First-principles data

When SrBiMn2O6 (Cm) is calculated with r2SCAN+U, the incompressibility is 142 GPa. When Na3(HSO4)(SO4) (P21/c) is calculated with r²SCAN, the incompressibility is 39 GPa. When NiCr2S4 (C2/m) is calculated with r²SCAN, the incompressibility is 81 GPa. We ran r2SCAN+rVV10 on BaAg2SiTe2Se2 (C2) and found that its incompressibility is 36 GPa. When Mg2MnPt9 (P4/mmm) is calculated with r²SCAN, the incompressibility is 212 GPa. We ran r²SCAN on Ba(ClO3)2 (barium chlorate) (Fdd2) and found that its incompressibility is 32 GPa. When NbPt6Al (P4/mmm) is calculated with r²SCAN, the incompressibility is 256 GPa. When ScCuAg (I4mm) is calculated with r²SCAN, the incompressibility is 105 GPa. When Pt3Bi4 (C2/m) is calculated with r²SCAN, the incompressibility is 82 GPa. When DyMn2Si2 (I4/mmm) is calculated with r²SCAN, the incompressibility is 130 GPa. When Ca2Rh3Zn (R-3m) is calculated with r²SCAN, the incompressibility is 115 GPa. When MoPd2Pt (I4/mmm) is calculated with r²SCAN, the incompressibility is 249 GPa. When C10H8CdCl2I2N2 (P21/c) is calculated with r2SCAN+rVV10, the incompressibility is 10 GPa. We ran r²SCAN on IrPtGa2 (P4/mmm) and found that its incompressibility is 215 GPa. We ran r2SCAN+rVV10 on La4SbTe7 (P-4m2) and found that its incompressibility is 60 GPa. We ran r²SCAN on Ca2YZn3 (P4/mmm) and found that its incompressibility is 44 GPa.